1. strontium titanium tin oxide (Sr3Ti2SnO9) (P-3m1): DFT-HSE06 ΔEf -2.93 eV per atom
2. hafnium tantalum silicide (HfTaSi2) (P4/mmm): HSE12 average DOS within approximately ±0.2 eV of the Fermi level 0.478 states/eV per atom, average band velocity magnitude at EF 5.940 10⁵ m/s
3. MgCo2In (Fm-3m): SevenNet-l3i5 (machine-learned potential) atomic volume 14.6 A^3/atom
4. Pb3S2Se (Immm): N12-SX computed band gap Eg 1.00 eV